{"formula": "ScHfO", "sg": "No. 129", "xc": "SevenNet-0 (machine-learned potential)", "formation enthalpy [eV/atom]": -1.96}
{"formula": "C2H3CuClN", "sg": "No. 11", "xc": "optB86b-vdW", "remark": "doubtful: it includes the strain energy of another functional's geometry", "formation enthalpy [eV/atom]": -0.10}